Calculations on non-crystalline Si0.41Al0.38Ca0.21O0.64N0.64 with r²SCAN+rVV10 (remark: a learned potential made the glass; this method failed its lab check; its conductivities tend to be low) yield a thermal conductivity at 600 K from Allen-Feldman theory of 1.42 W/mK.
Calculations on non-crystalline 78ZrO2·22Y2O3 with r²SCAN+rVV10 (remark: a learned potential made the glass; this method failed its lab check; its conductivities tend to be low) yield a thermal conductivity at 100 K from Allen-Feldman theory of 0.508 W/mK, a thermal conductivity at 150 K from Allen-Feldman theory of 0.714 W/mK, a thermal conductivity at 200 K from Allen-Feldman theory of 0.855 W/mK, a thermal conductivity at 250 K from Allen-Feldman theory of 0.951 W/mK, a thermal conductivity at 400 K from Allen-Feldman theory of 1.09 W/mK and a thermal conductivity at 500 K from Allen-Feldman theory of 1.14 W/mK.
Calculations on non-crystalline Ga30As5S65 with r²SCAN+rVV10 (remark: a learned potential made the glass; this method failed its lab check; its conductivities tend to be low) yield a thermal conductivity at 100 K from Allen-Feldman theory of 0.201 W/mK, a thermal conductivity at 150 K from Allen-Feldman theory of 0.226 W/mK, a thermal conductivity at 200 K from Allen-Feldman theory of 0.239 W/mK, a thermal conductivity at 250 K from Allen-Feldman theory of 0.246 W/mK, a thermal conductivity at 400 K from Allen-Feldman theory of 0.254 W/mK and a thermal conductivity at 500 K from Allen-Feldman theory of 0.257 W/mK.
With r²SCAN+rVV10, we obtain for amorphous Nb50Hf25La25 oxide (remark: a learned potential made the glass; this method failed its lab check; its conductivities tend to be low) a thermal conductivity at 600 K from Allen-Feldman theory of 0.846 W/mK.
With r²SCAN+rVV10, we obtain for amorphous Zr50Ti39La11 oxide (remark: a learned potential made the glass; this method failed its lab check; its conductivities tend to be low) a thermal conductivity at 600 K from Allen-Feldman theory of 1.16 W/mK.
Calculations on amorphous Hf80Ta15La5 oxide with r²SCAN+rVV10 (remark: a learned potential made the glass; this method failed its lab check; its conductivities tend to be low) yield a thermal conductivity at 100 K from Allen-Feldman theory of 0.404 W/mK, a thermal conductivity at 150 K from Allen-Feldman theory of 0.554 W/mK, a thermal conductivity at 200 K from Allen-Feldman theory of 0.669 W/mK, a thermal conductivity at 250 K from Allen-Feldman theory of 0.755 W/mK, a thermal conductivity at 400 K from Allen-Feldman theory of 0.895 W/mK and a thermal conductivity at 500 K from Allen-Feldman theory of 0.939 W/mK.
Calculations on non-crystalline Ge20Se80 with r²SCAN+rVV10 (remark: a learned potential made the glass; this method failed its lab check; its conductivities tend to be low) yield a thermal conductivity at 600 K from Allen-Feldman theory of 0.134 W/mK.
Calculations on a-Al0.77Hf0.17Sr0.06O1.4N0.11 with r²SCAN+rVV10 (remark: a learned potential made the glass; this method failed its lab check; its conductivities tend to be low) yield a thermal conductivity at 600 K from Allen-Feldman theory of 1.28 W/mK.
Calculations on non-crystalline Si65C6N7H22 (2.010 g/cc) with r²SCAN+rVV10 (remark: a learned potential made the glass; the alloy has partly unmixed; this method failed its lab check; its conductivities tend to be low) yield a thermal conductivity at 100 K from Allen-Feldman theory of 0.318 W/mK, a thermal conductivity at 150 K from Allen-Feldman theory of 0.415 W/mK, a thermal conductivity at 200 K from Allen-Feldman theory of 0.472 W/mK, a thermal conductivity at 250 K from Allen-Feldman theory of 0.506 W/mK, a thermal conductivity at 400 K from Allen-Feldman theory of 0.552 W/mK and a thermal conductivity at 500 K from Allen-Feldman theory of 0.565 W/mK.
Calculations on non-crystalline Y0.7Al0.11Zr0.1Hf0.09O1.324N0.181 with r²SCAN+rVV10 (remark: a learned potential made the glass; this method failed its lab check; its conductivities tend to be low) yield a thermal conductivity at 100 K from Allen-Feldman theory of 0.466 W/mK, a thermal conductivity at 150 K from Allen-Feldman theory of 0.636 W/mK, a thermal conductivity at 200 K from Allen-Feldman theory of 0.753 W/mK, a thermal conductivity at 250 K from Allen-Feldman theory of 0.831 W/mK, a thermal conductivity at 400 K from Allen-Feldman theory of 0.950 W/mK and a thermal conductivity at 500 K from Allen-Feldman theory of 0.985 W/mK.
With r²SCAN+rVV10, we obtain for non-crystalline 45.9In2O3·32.1Ga2O3·16.5ZnO·5.5Al2O3 (remark: a learned potential made the glass; this method failed its lab check; its conductivities tend to be low) a thermal conductivity at 100 K from Allen-Feldman theory of 0.436 W/mK, a thermal conductivity at 150 K from Allen-Feldman theory of 0.563 W/mK, a thermal conductivity at 200 K from Allen-Feldman theory of 0.647 W/mK, a thermal conductivity at 250 K from Allen-Feldman theory of 0.705 W/mK, a thermal conductivity at 400 K from Allen-Feldman theory of 0.795 W/mK and a thermal conductivity at 500 K from Allen-Feldman theory of 0.821 W/mK.
With r²SCAN+rVV10, we obtain for non-crystalline Ge22As38Te40 (remark: a learned potential made the glass; this method failed its lab check; its conductivities tend to be low) a thermal conductivity at 100 K from Allen-Feldman theory of 0.129 W/mK, a thermal conductivity at 150 K from Allen-Feldman theory of 0.135 W/mK, a thermal conductivity at 200 K from Allen-Feldman theory of 0.138 W/mK, a thermal conductivity at 250 K from Allen-Feldman theory of 0.139 W/mK, a thermal conductivity at 400 K from Allen-Feldman theory of 0.141 W/mK and a thermal conductivity at 500 K from Allen-Feldman theory of 0.141 W/mK.